Computed values

NbN, (10$\bar{1}$0) surface slab, around 10 Å in thickness by PBEsol → electron work function 3.74 eV
TaMoSSe$_3$ (space group P3m1, #156), ε$_{biaxial}$ = +1%, strain plane (0001) by LDA (remark: doubtful) → mean density of states in a window of roughly ±0.4 eV centred on E$_F$ 0.379 states/eV per atom
HfPtSe$_3$Te (space group Pm, #6), I$_{Se}$ center (site 1 of 3), I doping level: 8.33% by rev-vdW-DF2 → mean density of states in a window of roughly ±0.4 eV centred on E$_F$ 0.339 states/eV per atom
InP (space group I-4m2), neutral P vacancy, under +2% of biaxial strain in the (001) plane, 32-atom cell, In-rich by PBEsol (remark: doubtful) → E$_f$ 2.20 eV
ordered ZrW$_{0.5}$Mo$_{0.5}$Al$_6$ (space group Pmmm, #47) by MACE-MPA-0 (machine-learned potential) → θ$_D$^el 536.4 K
CaZnO$_2$(11$\bar{2}$0) (space group R$\bar{3}$m, #166), 8.0 Å slab by PET-MAD-S 1.6 (machine-learned potential) → surface formation energy 1.45 J m-2
CaHfAg$_2$Sn$_4$ (space group P4/mmm, #123), V$_{Ag}^{0}$ center (next to 4 Ca and 8 Sn), 32 atoms/cell by LDA → mean density of states in a window of roughly ±0.4 eV centred on E$_F$ 0.449 states/eV per atom
Y$_4$CaCdSe$_8$ (space group F$\bar{4}$3m, #216) by PBEsol → calculated density 4.687 g cm⁻³, average nearest-neighbor distance ⟨d$_{NN}$⟩ 2.741 angstrom, a 11.73 angstrom, mean interatomic distance between calcium and its 4 nearest neighbouring atoms 2.759 angstrom, mean interatomic distance between cadmium and its 4 nearest neighbouring atoms 2.668 angstrom
BrClN2Ti2 (space group Pmm2) by r²SCAN+rVV10 (remark: doubtful) → effective mass of electrons 0.40 m₀
ordered In$_{0.6}$Al$_{0.4}$As (space group Imm2, #44) by HSE06@PBE → calculated VBM–CBM gap 1.08 eV
tetragonal BiOCl (space group P4/nmm, #129), two-dimensional structure, 2L by PBE+D3(BJ) → valence band maximum below the vacuum level 7.47 eV
ordered Ga$_{0.75}$Al$_{0.25}$As$_{0.75}$Sb$_{0.25}$(11$\bar{2}$0) (space group P3m1, #156), 8.3 Å slab by PBE → surface formation energy 0.44 J m-2